Computed values

## EuRh2Ge2 (I4/mmm)
HSE06 results
theoretical band gap: 0.00 eV

## Lu2TiO5 (C2/c), neutral Ti vacancy, 32-atom cell
r²SCAN results
net spin magnetic moment per cell: 4 Bohr magnetons
largest local magnetic moment (spin contribution): 0.670 Bohr magnetons

## SrPdAuSi2 (I-4m2), Ge substitutional on Si (Ge_Si), substitution level 1/10
r²SCAN results
mean density of states in a window of roughly ±0.4 eV centred on EF: 0.407 states/eV per atom

## LaCoPdSb2 (P4/nmm), (110) surface, 4.5 Å film
HSE12s results
mean density of states in a window of roughly ±0.2 eV centred on EF: 0.556 states/eV per atom

## Y4C5 (Pbam), P substitutional on C (P_C) (site 1 of 3), substitution level 1/20
PBEsol results
remark: doubtful: the cells may differ in a second way, such as a distortion that only some of them made, so their differences needn't come from the stated change
mean density of states in a window of roughly ±0.4 eV centred on EF: 0.342 states/eV per atom

## Hf2MoSi2 (P4/mbm)
HSE06 results
mean density of states in a window of roughly ±0.4 eV centred on EF: 0.257 states/eV per atom
elastic tensor component C11: 203.8 GPa
elastic tensor component C12: 269.0 GPa
elastic tensor component C13: 112.2 GPa
elastic tensor component C33: 283.1 GPa
elastic tensor component C44: 151.1 GPa

## MnCo2Pd3Ni9 (Cm)
PET-OMat-S (machine-learned potential) results
cell volume per atom: 12.0 A^3/atom

## ZrNb2Mo2 (Cmcm), (001) surface, 4.7 Å film
r²SCAN+rVV10 results
work function φ: 4.39 eV

## Li3PSSe3 (Cm)
HSE06 results
cell volume per atom: 22.0 A^3/atom

## CaMg3Nb2N6 (P1)
HSE06 results
remark: doubtful: it includes the strain energy of another functional's geometry
Ca2NbN3–Mg2NbN3 mixing energy (C2/c endmembers as reference): 36.11 meV per atom

## Li2AcBS4 (I-42m), (100) surface, 15.8 Å film
PBEsol results
E_surf: 0.74 J/m2

## TaW3S2Se6 (Pmm2), Br substituting for Se (site 1 of 3), 1 in 12
r²SCAN+rVV10 results
a: 3.304 Å
b-axis length: 12.65 Å
cell parameter along the c axis: 5.727 Å
⟨dNN⟩ (dopant site, 3-fold coordination): 2.597 Å
ΔV/V (per-atom volumes): -1.820 %